{"compound": "orthorhombic ruthenium sesquisilicide", "system": "electrons in the conduction band", "method": "r2SCAN + SOC", "remark": "The undoped crystal's own electrons and holes change the coefficient by 10 μV/K or more up to 10¹⁸ per cm³ at 600 K and up to 10¹⁹ at 900 K, and the second set's often at heavier doping and lower temperature too. Those values, of which some even have their sign reversed, hang on the gap, and on giving electrons and holes the same relaxation time. HSE06 gives these bands a gap of 1.08 eV", "(PF/τ)_max (300 K) [×10¹⁰ W/(m K² s)]": 8.9, "(PF/τ)_max (600 K) [×10¹⁰ W/(m K² s)]": 20, "(PF/τ)_max (900 K) [×10¹⁰ W/(m K² s)]": 28}
{"compound": "Ga2AlN3", "space_group": "No. 44", "method": "DFT-r2SCAN", "Ga root mean square displacement (1D RMSD) at 298 K [Å]": 0.057, "Al root mean square displacement (1D RMSD) at 298 K [Å]": 0.057, "N root mean square displacement (1D RMSD) at 298 K [Å]": 0.061}
{"compound": "CCPS", "space_group": "No. 14", "method": "r2SCAN+rVV10", "remark": "without LO-TO splitting", "highest optical phonon frequency at Γ [1/cm]": 612}
{"compound": "W3MoTe2Se6", "space_group": "No. 187", "method": "HSE06 + SOC", "intrinsic carrier density at 600 K [per cm³]": 6.1e+15, "intrinsic carrier density at 900 K [per cm³]": 3.7e+17}
{"compound": "Dy3Ag4Sn4", "space_group": "Immm", "method": "DFT-r2SCAN", "remark": "has imaginary modes; without LO-TO splitting", "highest optical phonon frequency at Γ [1/cm]": 187}
{"compound": "Nb3Si", "space_group": "No. 82", "system": "300 K", "method": "DFT-r2SCAN", "100 × F_cubic/F_harmonic at classical thermal displacements": 13, "% of heat-carrying phonon scattering from 4ph processes": 3, "coherence contribution to lattice thermal conductivity in percent": 2}
{"compound": "FeCo2B", "space_group": "Pnma", "system": "at 300 K", "method": "DFT-r2SCAN", "50% quantile of the κL-weighted phonon frequency distribution for a 100 nm grain size [1/cm]": 122, "90% quantile of the κL-weighted phonon frequency distribution for a 100 nm grain size [1/cm]": 219}
{"compound": "nabimusaite (KCa12Si4O18(SO4)2F)", "method": "DFT-r2SCAN", "mean vibrational wavenumber of the K sublattice [1/cm]": 94, "mean vibrational wavenumber of the Ca sublattice [1/cm]": 229, "mean vibrational wavenumber of the Si sublattice [1/cm]": 586, "mean vibrational wavenumber of the S sublattice [1/cm]": 682, "mean vibrational wavenumber of the O sublattice [1/cm]": 464, "mean vibrational wavenumber of the F sublattice [1/cm]": 330}